Calculated properties

Task: estimate the DFT-PBEsol result for Nb3Co2RuSi3 (P3m1, trigonal).
Answer: formation energy -0.3 eV/atom